Simulation summary

With PET-MAD-S 1.6+D3(BJ) (machine-learned potential), we obtain for RaMgPH [P3m1] (+1% biaxial strain in the (0001) plane, other dimensions held) an energy relative to the unstrained cell of 1.696 meV/atom and a mean in-plane stress, positive in tension of 1.148 GPa.
Calculations on Li2O [Fm-3m] (+2.4% uniaxial strain along [110]) with rigid-ion Morse (force field) yield an energy relative to the unstrained cell of 2.166 meV/atom and a uniaxial stress, positive in tension of 3.514 GPa.
With r2SCAN+rVV10, we obtain for AlBN2 [Pm] (+0.75% biaxial strain in the (100) plane) an energy relative to the unstrained cell of 0.885 meV/atom and a mean in-plane stress, positive in tension of 2.313 GPa.
With DFT-PBEsol, we obtain for ordered Mg0.5Zn0.5S [Pna2_1] (-0.5% biaxial strain in the (001) plane) an energy relative to the unstrained cell of 0.380 meV/atom and a mean in-plane stress, positive in tension of -0.587 GPa.
With PBE0+SOC, we obtain for InGaAsSb [P3m1] (+0.75% biaxial strain in the (11-20) plane) an energy relative to the unstrained cell of 1.332 meV/atom and a mean in-plane stress, positive in tension of 0.953 GPa.
Calculations on PbKCsF6 [P3m1] (-2% biaxial strain in the (0001) plane) with DFT-PBEsol yield an energy relative to the unstrained cell of 2.032 meV/atom and a mean in-plane stress, positive in tension of -0.909 GPa.
With PET-OMAD-S+D3(BJ) (machine-learned potential), we obtain for Sr3Ti2ZrO9 [P-3m1] (-2.4% biaxial strain in the (0001) plane) an energy relative to the unstrained cell of 14.82 meV/atom and a mean in-plane stress, positive in tension of -8.268 GPa.
Calculations on SnCdCuAgSeS3 [P1] (+3% biaxial strain in the (010) plane, other dimensions held) with PET-MAD-S 1.6 (machine-learned potential) yield an energy relative to the unstrained cell of 15.74 meV/atom and a mean in-plane stress, positive in tension of 3.373 GPa.